DFT results

[linear response in r²SCAN] orthorhombic Rb₂Ag₂Zn in Immm, spin-orbit: if heavy: dimensionless e-ph coupling constant = 0.44
[linear response in r²SCAN] HfNb5C4 in C2/m: dimensionless e-ph coupling constant = 0.37
[linear response in r²SCAN] Mo4N3 in Imm2: dimensionless e-ph coupling constant = 0.81
[linear response in r²SCAN] cubic Laves phase lanthanum dialuminide in Fd3̄m: dimensionless e-ph coupling constant = 0.63
[linear response in r²SCAN] body-centered cubic molybdenum: dimensionless e-ph coupling constant = 0.43; vs experiment: electron–phonon coupling constant 0.41 (bcc, by McMillan's formula, from McMillan equation with mu* = 0.13)
[linear response in r²SCAN] cubic HfZrMo₄ in F4̄3m: dimensionless e-ph coupling constant = 0.28
[linear response in r²SCAN] tetragonal Y₂CdGe₂ in P4/mbm: dimensionless e-ph coupling constant = 0.26
[linear response in r²SCAN] tetragonal Mo5Si3 in I4/mcm: dimensionless e-ph coupling constant = 0.476
[linear response in r²SCAN] tetragonal NdCoGa₅ in P4/mmm: dimensionless e-ph coupling constant = 0.33
[linear response in PBEsol] rock-salt ZrN in Fm-3m: dimensionless e-ph coupling constant = 0.68; vs experiment: electron–phonon coupling constant 0.67
[linear response in r²SCAN] orthorhombic ZrTa₂C₃ in Immm: dimensionless e-ph coupling constant = 0.70
[linear response in PBEsol] hexagonal Ti₂InN in P6₃/mmc: dimensionless e-ph coupling constant = 0.40